LaRuPdSi2 (I-4m2), (100) surface, 12.3 Å film by MGGAC → work function φ 4.1 eV
Ag<sub>2</sub>Al (C2/c) by r2SCAN+SOC → density of states within about 0.2 eV of the Fermi energy 0.294 states/eV per atom
MgPt<sub>5</sub>Ag<sub>2</sub> (I4/mmm) by PBEsol → lowest Γ-point phonon frequency excluding acoustic modes (imaginary reported as negative) 74.10 cm^-1
Y<sub>3</sub>PtAl<sub>3</sub>Ge<sub>2</sub> (P-62m) by PBEsol → heat of formation -1.0 eV per atom
KLiO (Cmce), (001)-oriented surface, 6.4-Å-thick slab by HSEsol → theoretical bandgap energy 3.0 eV
Fr<sub>2</sub>CdSe<sub>2</sub> (Ibam), neutral v<sub>Se</sub>, periodic cell with 30 atoms by r2SCAN → mean radial displacement of the defect's first coordination shell (positive outward) -0.358 angstrom, largest displacement magnitude among host-lattice atoms 0.410 angstrom
Y<sub>2</sub>Ir<sub>3</sub>Ga (P6<sub>3</sub>/mmc) by r2SCAN+SOC (remark: doubtful: it includes the strain energy of another functional's geometry) → heat of formation -0.9 eV per atom
HfZrTaWSi2 (Pmn21) by PBEsol → volume per atom 17 A^3/atom
cubic Laves phase TaCr<sub>2</sub>, Ag<sub>Ta</sub>, 1 of 8 replaced by HSE06 → density of states within about 0.4 eV of the Fermi energy 0.506 states/eV per atom
MnNi<sub>5</sub>P (P4/mmm), neutral v<sub>Mn</sub>, 28-atom cell, μ<sub>i</sub> = μ<sub>i</sub>(pure element) by r2SCAN+rVV10 → defect formation enthalpy ΔH<sub>f</sub> 3.2 eV
NiAlS<sub>2</sub> (I-42d), (110)-oriented surface, 5.5-Å-thick slab by r2SCAN → conduction band minimum below the vacuum level 5.0 eV
InAl<sub>3</sub>P<sub>3</sub>As (Pmm2), Ge<sub>P</sub> (site 3 of 3), 1 of 12 replaced by PBEsol → ΔE<sub>sub</sub> 2.2 eV
WMoS<sub>4</sub> (Pc), 2D sheet, 1L by GLLB-SC → harmonic mean of the directional hole effective masses 0.476 m0
Cu<sub>3</sub>AsSe<sub>4</sub> (Pmn2<sub>1</sub>), neutral v<sub>Cu</sub> (site 1 of 2), 32-atom cell, μ<sub>i</sub> = μ<sub>i</sub>(pure element) by SevenNet-l3i5 (machine-learned potential) → defect formation enthalpy ΔH<sub>f</sub> 0.5 eV
SiO2 (P212121) by r2SCAN+D3(BJ) → theoretical maximum bandgap in the neighbourhood of the Fermi energy 6.457 eV, theoretical electronic gap between occupied and empty levels 6.457 eV; vs observed: SiO2 (phase not stated): band gap = 9.0 eV (300 K)
SrWGaO<sub>5</sub> (C2/c), Ta<sub>W</sub>, 1 of 4 replaced by r2SCAN → ΔE<sub>sub</sub> -3.5 eV